optB88-vdW//rev-vdW-DF2 run on the reaction CCF3* → CCF2* + F* on Rh(100) (remark: not checked against measurements) finished: reaction energy (each species adsorbed separately) = 0.05 eV